DFT results

At the harmonic transition-state theory on optB88-vdW//rev-vdW-DF2 level, the reaction TiNBr* + H* → TiN* + HBr* on N/Ti-terminated TiN(100) (remark: the same calculation in rev-vdW-DF2 missed its lab check on barriers; freeing the products takes more than this barrier; only an estimate, as no saddle converged; a reactant or product has no intact minimum) shows a lg(k_f/s⁻¹) at 200 °C, site-normalised, unit coverages of -10.4, a lg(k_f/s⁻¹) at 300 °C, site-normalised, unit coverages of -6.4 and a lg(k_f/s⁻¹) at 400 °C, site-normalised, unit coverages of -3.5.

At the harmonic transition-state theory on RPBE//rev-vdW-DF2 level, the reaction Ru(cymene)(tmm)* → Ru(CH2C(CH)CH2)(cymene)* + H* on Ru(0001) precovered with 5.0 H per nm² (1.59 nm² cell, cymene: p-cymene, tmm: trimethylenemethane) (remark: the search may have missed a lower arrangement of the layer; may be too fast, as any rise to the separated fragments isn't counted; the reactant is unbound in this method, so this means little) shows a log10 k_f(200 °C) in s⁻¹ of 13.0, a log10 k_f(300 °C) in s⁻¹ of 13.1 and a log10 k_f(400 °C) in s⁻¹ of 13.1.

At the harmonic transition-state theory on RPBE//rev-vdW-DF2 level, the reaction CH3CH* → CH2CH* + H* on Mo/Si-terminated tetragonal MoSi2(110) shows a log10 k_f(200 °C) in s⁻¹ of 6.2, a log10 k_f(300 °C) in s⁻¹ of 7.3, a log10 k_f(400 °C) in s⁻¹ of 8.1 and a lg(k_rev/s⁻¹) at 300 °C, site-normalised, unit coverages of 8.9.

According to harmonic transition-state theory on optB88-vdW//rev-vdW-DF2, the reaction TiCpCl2* → TiCpCl* + Cl* on Si-terminated C54-TiSi2(111) (remark: the same calculation in rev-vdW-DF2 missed its lab check on barriers) has a log10 k_f(200 °C) in s⁻¹ of 9.5, a log10 k_f(300 °C) in s⁻¹ of 10.0, a log10 k_f(400 °C) in s⁻¹ of 10.3 and a lg(k_rev/s⁻¹) at 300 °C, site-normalised, unit coverages of 10.5.

According to harmonic transition-state theory on r2SCAN+rVV10//rev-vdW-DF2, the surface reaction CHC(ads) → CH(ads) + C(ads) on Si-terminated IrSi(011) (lattice constants b < a < c) (remark: the same calculation in rev-vdW-DF2 missed its lab check on barriers; the barrier may be too low, as DFT didn't follow the whole path) has a log10 k_f(200 °C) in s⁻¹ of -16.0, a log10 k_f(300 °C) in s⁻¹ of -10.8, a log10 k_f(400 °C) in s⁻¹ of -7.2 and a lg(k_rev/s⁻¹) at 300 °C, site-normalised, unit coverages of 2.7.

According to harmonic transition-state theory on r2SCAN+rVV10//rev-vdW-DF2, the reaction Si2* → 2 Si* on Al-terminated θ-CuAl2(001) (remark: the same calculation in rev-vdW-DF2 missed its lab check on barriers; an earlier saddle may be higher; no saddle was found on the path) has a log10 k_f(200 °C) in s⁻¹ of 10.4, a log10 k_f(300 °C) in s⁻¹ of 11.0, a log10 k_f(400 °C) in s⁻¹ of 11.5 and a lg(k_rev/s⁻¹) at 300 °C, site-normalised, unit coverages of 5.3.

According to harmonic transition-state theory on rev-vdW-DF2, the reaction CH3CC* → CH2CC* + H* on Si-terminated CoSi2(111) (remark: this method missed its lab check on barriers) has a log10 k_f(200 °C) in s⁻¹ of -2.1, a log10 k_f(300 °C) in s⁻¹ of 0.5, a log10 k_f(400 °C) in s⁻¹ of 2.3 and a lg(k_rev/s⁻¹) at 300 °C, site-normalised, unit coverages of 3.7.

At the harmonic transition-state theory on RPBE//rev-vdW-DF2 level, the surface reaction CoH(PF3)4(ads) + H(ads) → Co(PF3)4(ads) + H2(ads) on Al/Co-terminated CoAl(110) (remark: only an estimate, as no saddle converged) shows a lg(k_f/s⁻¹) at 200 °C, site-normalised, unit coverages of 1.3, a lg(k_f/s⁻¹) at 300 °C, site-normalised, unit coverages of 3.3, a lg(k_f/s⁻¹) at 400 °C, site-normalised, unit coverages of 4.7 and a lg(k_rev/s⁻¹) at 300 °C, site-normalised, unit coverages of 10.8.